Simulation summary

With DFT-r2SCAN, we obtain for Mn₂Co₃As (No. 164) a mean atomic volume of 11.7 A^3/atom. Calculations on YInSe3 (Cmc21) with r2SCAN+rVV10 yield a volumetric mass density of 5.00 g cm⁻³, a ΔE vs. competing phases of 24 meV per atom and a cohesive energy of 4.42 eV/atom. With DFT-HSE06, we obtain for As₂O₅ (No. 15) a theoretical E_gap of 3.99 eV. With DFT-r2SCAN, we obtain for the (02-1) surface of CoNi7Si8 (P-1) (no spin) a work function Φ of 4.97 eV.